When CO-precovered Ru(0001) (3.9 CO per nm²) with adsorbed CCHC(C)CHCHCC (slab area 1.02 × 10⁻¹⁴ cm² per cell) is calculated with rev-vdW-DF2, the shortest adsorbate-to-substrate C–Ru bond distance is 1.93 Å and the r$_{max}$(C–C), adsorbate-internal bonds is 1.47 Å.